First-principles data

According to DFT (PBEsol), the (100) EuMnCoAs$_{2}$ surface (space group I$\bar{4}$m2) (5.9 Å thick layer) has an average nearest-neighbor distance of 2.436 Å, a film thickness measured between the outermost atomic centers of 4.524 Å and a minimum distance between any two atoms of 2.217 Å. According to DFT (PBE), the (101) L10 NiPt surface (13.0 Å thick layer) has a work function Φ of 5.30 eV. At the DFT (r2SCAN) level, Sn substituting for P in BaCd2P2 (space group P-3m1) (1 in 12) shows an energy of substitution of 1.90 eV. In the lab, SiO2 (phase not stated) shows a mean surface energy of 0.2577 J/m² (powder, filler surface in air, sum of dispersion and polar components, gravimetric wetting measurement). According to DFT (PBE), the (001) surface of α-cristobalite SiO2 (space group P41212) (5.2 Å film) (remark: doubtful: it includes the strain energy of another functional's geometry) has a surface energy σ of 2.08 J/m2. At the DFT (PBEsol) level, In5SbPAs3 (space group P1) shows a mixing energy relative to In$_{5}$P$_{2}$As$_{3}$ and In$_{5}$Sb$_{2}$As$_{3}$ in the C2 structure of 4.392 meV/atom. At the DFT (PBEsol) level, the (100) MgFeF$_{4}$ surface (space group Cmmm) (6.7 Å thick layer) shows an IP of 5.68 eV. At the DFT (PBEsol) level, Ag$_{4}$In (space group P$\bar{6}$m2) shows an a of 2.987 Å and a lattice parameter c of 23.17 Å. At the revPBE level, CsCl-type ScAg shows a density of electronic states g(E) within roughly 0.2 eV on either side of the Fermi level of 0.817 states/eV per atom and an avg. Fermi velocity v$_{F}$ of 4.508 10⁵ m/s. At the DFT (PBE) level, a neutral Zr vacancy in reidite (ZrSiO4) (space group I41/a) (24-atom cell) shows a mean radial displacement of the defect's first coordination shell (positive outward) of 0.146 Å and a maximum host-atom displacement of 0.257 Å. According to DFT (PBEsol), a neutral Al vacancy (site 4 of 4) in InAl4Sb5 (space group P1) (30-atom cell) has a mean radial displacement of the defect's first coordination shell (positive outward) of -0.504 Å and a maximum host-atom displacement of 2.030 Å. According to SevenNet-l3i5+D3(BJ) (machine-learned potential), AlIn$_{2}$Ga$_{3}$As$_{6}$ (space group P31m) has a Γ-point frequency of the computational cell's topmost phonon branch of 348.9 cm^-1 and a mixing energy relative to InGaAs$_{2}$ and AlGaAs$_{2}$ in the P3m1 structure of -5.995 meV/atom. At the EAM (force field) level, Ta$_{2}$MoCo (space group Fm$\bar{3}$m) shows a polycrystalline shear modulus in the Voigt-Reuss-Hill approximation of 50.15 GPa, a Hill Young's modulus E$_{H}$ of 137.2 GPa, an elastic constant C$_{11}$ of 202.7 GPa, an elastic constant C$_{12}$ of 158.4 GPa and an elastic constant C$_{44}$ of 85.79 GPa. At the DFT (PBEsol) level, a thin (001)-oriented layer of CrP (around 9 angstroms thick, outermost phosphorus swapped out for arsenic) shows a magnetic moment of 0.43 μB per atom. According to DFT (LDA), the (100) surface of TiPtSi2 (space group Pmn21) (6.0 Å film) has a work function Φ of 4.68 eV. According to PET-OMat-S (machine-learned potential), a neutral hafnium vacancy (V$_{\mathrm{Hf}}$) in TaNb$_{2}$HfC$_{3}$ (space group R3m) (relative to the pure elements, supercell of 28 atoms) has a formation enthalpy of 3.68 eV. At the HSE06@PBE level, the (311) surface of cubic SrF2 (space group Fm-3m) (5.3 Å film) shows a computed min. direct gap of 6.755 eV. According to DFT (PBE), W$_{2}$MoSi$_{6}$ (space group C2/m) has a computed energy gap of 0.00 eV. According to optB86b-vdW, Zr$_{2}$CN (space group P4/mmm) has a density of electronic states g(E) within roughly 0.4 eV on either side of the Fermi level of 0.246 states/eV per atom. At the DFT (PBE) level, the (100) surface of TiSnAs2Te2 (space group Imm2) (3.6 Å film) shows an IP of 4.91 eV. At the DFT (PBEsol) level, the (11$\bar{2}$0) MgCu$_{3}$ surface (space group R$\bar{3}$m) (4.1 Å thick layer) shows a work function Φ of 3.68 eV. At the DFT (PBE) level, Si$_{2}$GeO$_{6}$ (space group C222) shows a V/N of 14.9 Å³/atom. According to DFT (PBE), gold incorporated on the palladium sublattice (Au$_{\mathrm{Pd}}$) (site 1 of 4) in BaPd$_{2}$SbBi (space group Pmm2) (25% Au-doped) has a density of electronic states g(E) within roughly 0.4 eV on either side of the Fermi level of 0.466 states/eV per atom. In experiments on Li (bcc, Im-3m), the work function is 2.93 eV (298 K). According to DFT (r2SCAN), the (11-20) surface of 9R Li (space group R-3m) (7.7 Å film) has a work function Φ of 2.85 eV. At the DFT (PBE) level, a 2D sheet of GaTe shows an a of 4.137 Å, a length of lattice vector b of 23.91 Å and a thickness between the outermost atoms of 5.462 Å.